(101)-oriented alpha-cristobalite SiO$_2$ with 4.9 Q3 Si-OH surface sites per nm², band of the rock of CH3 bonded to Si (the highest in wavenumber of 3 such; 2 modes per cell) at the reacting site after the step O-H* + SiMe3(OEt) → O-SiMe2(OEt)* + CH4, supercell cross-section 1.6 nm²
functional: r2SCAN+rVV10
remark: the product may have lower forms
portion of the band attributable to the stated motion: 64 %

hydroxyl-terminated α-Al$_2$O$_3$(0001) (15.3 μ-OH/nm²), band of the symmetric Mo-Cl stretch of Cl bonded to Mo (mixed with the motion of the slab's own bonds; one mode per cell) at the reacting site before the step O-MoCl4* + H2O → O-MoCl3(OH)* + HCl (earlier: MoCl5 binds at O-H and loses Cl as HCl), supercell cross-section 1.4 nm²
functional: r2SCAN+rVV10
remark: less sure, as it couples to atoms that were held
portion of the band attributable to the stated motion: 73 %